Compound	Space group	System	Functional	Computed max. energy gap near EF [eV]	Computed energy of the lowest unoccupied state relative to the highest occupied state [eV]
CsKZnSn	P21/m	neutral Sn-on-Zn antisite, 32-atom cell	r2SCAN+D3(BJ)	0.396	0.396